Calculated properties

Calculations on rhombohedral F6 Rh1 Sr1 in R-3, rhombohedral with r²SCAN yield a C$_{11}$ of 22.9 GPa, a C$_{12}$ of 8.9 GPa, a C$_{13}$ of 12.9 GPa, a C$_{33}$ of 38.0 GPa, a C$_{44}$ of 18.7 GPa and a C$_{14}$ of -7.3 GPa. With r²SCAN, we obtain for Ca3Pd8Cu in R3m a 3d-projected local density of states at the Fermi level per eV per calcium atom of 0.15, a 4d-projected local density of states at the Fermi level per eV per palladium atom of 0.57 and a 3d-projected local density of states at the Fermi level per eV per copper atom of 0.064. With r²SCAN, we obtain for Mg2ZrRh3 in P-3m1 a real dielectric function ε$_1$(633 nm) of -2.0 and an imaginary part of the dielectric function at 633 nm of 18. Calculations on Na2LiPdF6 in P21/c with r²SCAN yield a Li NQCC (absolute value) of 0.172 MHz and a highest nuclear quadrupole resonance frequency of lithium of 0.088 MHz. With r2SCAN+rVV10, we obtain for triclinic C$_{11}$H$_{18}$N$_2$O$_2$ in P-1, triclinic a C$_{24}$ of -2.1 GPa, a C$_{25}$ of -2.6 GPa, a C$_{26}$ of 4.8 GPa, a C$_{34}$ of -1.7 GPa, a C$_{35}$ of -0.5 GPa and a C$_{36}$ of -1.3 GPa. Calculations on Zr2Ru6C in Fm-3m with r²SCAN yield a bare intraband plasma frequency ħω_p of 5.34 eV, a lowest plasmon energy of 11.54 eV, a solar absorptivity of the opaque material of 40 %, a luminous transmittance of a 10 nm thick film of 22 % and a mean imaginary part of the interband dielectric function from 800 to 2500 nm of 39. With r2SCAN+U shifted to the HSE06 gap, we obtain for monoclinic Mn1 O3 Tl1 in C2/c, monoclinic a refractive index extrapolated to infinite wavelength of 2.67, an ion-clamped dielectric constant of 7.11, a n at 589 nm of 3.19, an optical anisotropy Δn in the long-wavelength limit of 0.308, a birefringence at 589 nm of 0.636 and a direct absorption edge (α = 1 μm⁻¹) of 1.44 eV. Calculations on trigonal Ga1 Ge1 H1 Sr1 in P3m1, trigonal with r²SCAN yield a conduction-band effective mass of 0.27 m_0. With r²SCAN, we obtain for orthorhombic Mo2 Sn1 Ti1 in Ama2, orthorhombic a mean imaginary part of the interband dielectric function from 800 to 2500 nm of 51. Calculations on monoclinic Ge1 K1 Rb1 S3 in C2/m, monoclinic with HSE yield a computed VBM–CBM gap of 3.30 eV. With r²SCAN, we obtain for WNiP in P-62m a G-modulus of 92.1 GPa, a Young's modulus E of 248 GPa, a Poisson's ratio ν of 0.35, a mass per unit volume of 12.4 g/cm³, a bulk modulus −V(∂P/∂V) of 270 GPa and an A^U of 0.08. Calculations on monoclinic B3 Cs1 O9 Zn4 in P2/c, monoclinic with r2SCAN + spin-orbit coupling yield a valence-band spin splitting of 0.00 meV, a valence-band spin-splitting coefficient α of 0.00 eV Å, a conduction band spin-splitting energy of 0.00 meV and a linear spin-splitting coefficient of the conduction band of 0.00 eV Å. With r²SCAN, we obtain for tetragonal Ag1 Mg4 Zr1 in P4/mmm, tetragonal an interband ε$_2$ at 0.5 eV of 62, an interband ε$_2$ at 0.75 eV of 51, an interband ε$_2$ at 1 eV of 46, an interband ε$_2$ at 1.25 eV of 28, an interband ε$_2$ at 1.5 eV of 23 and an interband ε$_2$ at 2 eV of 26. With r²SCAN, we obtain for Sn4GeS5 in I4 a mass per unit volume of 4.86 g/cm³. Calculations on PbBiS2Br in P21/m with r2SCAN+rVV10 shifted to the HSE06 gap yield a refractive index extrapolated to infinite wavelength of 2.77, an ion-clamped dielectric constant of 7.68, a n at 589 nm of 3.13, an optical anisotropy Δn in the long-wavelength limit of 0.436, a birefringence at 589 nm of 0.659 and a direct absorption edge (α = 1 μm⁻¹) of 2.51 eV. Calculations on monoclinic Pd4 Ti3 Zn2 in C2/m, monoclinic with r²SCAN yield an interband ε$_2$ at 0.5 eV of 41, an interband ε$_2$ at 0.75 eV of 40, an interband ε$_2$ at 1 eV of 44, an interband ε$_2$ at 1.25 eV of 36, an interband ε$_2$ at 1.5 eV of 29 and an interband ε$_2$ at 2 eV of 22. With r²SCAN, we obtain for HfZr2N3 in Immm a R(450 nm) of 81 %, a R(550 nm) of 92 %, a R(633 nm) of 94 % and a R(650 nm) of 94 %. Calculations on SnP2 in Pa-3 with r²SCAN yield a R(450 nm) of 48 %, a R(550 nm) of 47 %, a R(633 nm) of 48 % and a R(650 nm) of 46 %. Calculations on monoclinic Al1 Mg11 Sr1 in C2/m, monoclinic with r²SCAN yield a real dielectric function ε$_1$(633 nm) of -27 and an imaginary part of the dielectric function at 633 nm of 17. With r²SCAN, we obtain for Zr2PbC in P63/mmc a Zr 4d orbital occupancy per atom of 2.9, a DOS-weighted average of E − E$_F$ over occupied Zr 4d states of -2.82 eV, a Pb 6s orbital occupancy per atom of 1.6, a DOS-weighted average of E − E$_F$ over occupied Pb 6s states of -9.11 eV, a Pb 6p orbital occupancy per atom of 2.7 and a DOS-weighted average of E − E$_F$ over occupied Pb 6p states of -2.88 eV. Calculations on tetragonal Al4 Au3 Ba2 Cu1 in P-4m2, tetragonal with r²SCAN yield an Al 3p orbital occupancy per atom of 2.5 and a DOS-weighted average of E − E$_F$ over occupied Al 3p states of -2.73 eV. With r2SCAN+U, we obtain for triclinic Ca1 Cu1 F8 Hg2 in P-1, triclinic a ΔE$_{hull}$ of 38 meV per atom, a mass per unit volume of 6.70 g/cm³ and a formation energy with SOC of -2.309 eV/atom. Calculations on trigonal Cl6 Cr1 Sr1 Tl1 in P-31c, trigonal with r2SCAN+U+rVV10 yield a conduction-band effective mass of 4.30 m_0. Calculations on tetragonal Co1 Mo1 Nb6 in I4/mmm, tetragonal with r²SCAN yield a bare intraband plasma frequency ħω_p of 5.61 eV, a lowest principal unscreened plasma frequency of 4.48 eV, a lowest plasmon energy of 11.52 eV, a plasmonic figure of merit −ε′/ε″ at 633 nm of 0.25, a solar absorptivity of the opaque material of 32 % and a luminous transmittance of a 10 nm thick film of 15 %.